Computed values

When rhombohedral KAtBr2 (R-3m) is calculated with r2SCAN+rVV10, the energy above the convex hull is 58 meV/atom, the theoretical density is 3.67 g cm⁻³ and the formation energy E_f calculated with spin–orbit coupling (SOC) is -1.040 eV/atom.

When monoclinic MoAgO3F (P21/m) is calculated with r2SCAN shifted to the HSE06 gap, the index of refraction at 589 nm for light polarized 12° from the c-axis is 2.18, the refractive index for 589 nm light polarised parallel to the b-axis is 2.37 and the RI at 589 nm (vibration direction 16° from a) is 2.61.

When triclinic AgSn4P6O24 (P-1) is calculated with r2SCAN shifted to the HSE06 gap, the calculated onset energy in excess of the band gap E_g is 0.13 eV, the optical absorption edge at 10 μm⁻¹ (direct transitions only) is 1.40 eV, the direct absorption coefficient at 589 nm is 6.3 per μm and the ideal solar cell efficiency for a 0.5 μm thick absorber with direct absorption only is 28.0 %.

When orthorhombic FeAs2O (Pmc21) is calculated with r2SCAN+rVV10, the As–O nearest-neighbor distance is 1.87 Å, the Fe–O nearest-neighbor distance is 1.93 Å and the smallest arsenic–arsenic separation d_min is 2.43 Å.

We ran r2SCAN+rVV10 on Fe4Te3Se (P1) and found that its stiffness coefficient c24 is -0.9 GPa, its stiffness coefficient c25 is -0.1 GPa, its stiffness coefficient c26 is -0.7 GPa, its stiffness coefficient c34 is -0.1 GPa, its stiffness coefficient c35 is -1.3 GPa and its stiffness coefficient c36 is -0.1 GPa.

When monoclinic PaRbOBr4 (C2/m) is calculated with r2SCAN+rVV10, the Pa–O nearest-neighbor distance is 2.08 Å, the Pa–Br nearest-neighbor distance is 2.76 Å and the Rb–Br nearest-neighbor distance is 3.48 Å.

We ran r2SCAN+rVV10 on tetragonal VK2RbSe4 (I-42m) and found that its formation energy is -1.2 eV/atom.

When orthorhombic Ta2Mn3Se8 (Pbam) is calculated with r2SCAN, the Mn 3d contribution to N(E_F) in states per eV per Mn atom is 0.29, the Ta 5d contribution to N(E_F) in states per eV per Ta atom is 0.50 and the Se 4p contribution to N(E_F) in states per eV per Se atom is 0.060.

When monoclinic Cu2C2N3H2Br2 (C2/c) is calculated with r2SCAN, the pressure derivative of the band gap is -20.3 meV/GPa, the calculated change in band gap per unit volumetric strain is 0.53 eV, the calculated hydrostatic deformation potential of the lowest direct gap (dE/d ln V) is 0.43 eV, the normalized volume derivative of the magnetic moment, (V/M)(dM/dV) is 0.09 and the B is 26.3 GPa.

We ran r2SCAN on β-beryllia and found that its ratio of bulk to shear moduli (K/G) is 1.52, its longitudinal wave speed c_L is 11.7 km/s, its transverse wave speed c_T is 6.92 km/s, its Debye sound velocity v_D is 7.67 km/s, its Debye temperature is 1187 K and its minimum lattice contribution to the thermal conductivity is 3.8 W/m·K. Experiment gives BeO (P63mc) a longitudinal speed of sound of 11.636 km/s (ceramic, 99.5% pure, density 2.86 g/cm3, goniometric acoustic velocity). Experiment gives BeO (wurtzite, P63mc) a transverse speed of sound of 7.279 km/s (298 K, Hill average of single-crystal elastic constants, ultrasonic pulse) and a Debye temperature of 1261.8 K (298 K, from elastic constants, Hill average of single-crystal constants, ultrasonic pulse).

We ran r2SCAN on orthorhombic AlBa2Si (Amm2) and found that its λ_dip (reflectance) is 610 nm and its dip reflectance is 38 %.

We ran r2SCAN+U on monoclinic UAcBa2O6 (P21/c) and found that its avg. Bader vol. (Ba) is 24.7 Å³, its avg. Bader vol. (Ac) is 21.6 Å³, its avg. Bader vol. (U) is 15.4 Å³ and its avg. Bader vol. (O) is 16.0 Å³.

When tetragonal Zr2MgSc (P4mm) is calculated with r2SCAN, the real part ε_1 of the complex permittivity for 633 nm light is -6.5 and the imaginary part of the relative permittivity at 633 nm is 21.

We ran r2SCAN on Y3NiPt2In3 (P-62m) and found that its DOS at E_F is 0.80 per eV per atom.

We ran r2SCAN+rVV10 on rhombohedral Ag3Fr3As2 (R-3m) and found that its effective mass of electrons is 0.38 m_0.

We ran r2SCAN+rVV10 on tetragonal Bi2Sc2Rb2S (I4/mmm) and found that its CIELAB lightness L* is 67, its a* is -5, its CIELAB b* is -2 and its CIELAB chroma C* is 5.